Task: estimate the MACE-MPA-0 (machine-learned potential) result for HfZrTi2O8 (I-4) (+1.5% biaxial strain in the (001) plane).
Answer: volume per atom 11.2 A^3/atom